DFT results

crystal & symmetry & method & remark & highest zone-center phonon frequency [cm-1] \\
\hline
double perovskite LiBa2ReO6 & Fm-3m & r2SCAN & without LO-TO splitting & 812 \\
Ba3Ru2O9 & R-3c & r2SCAN & without LO-TO splitting & 762 \\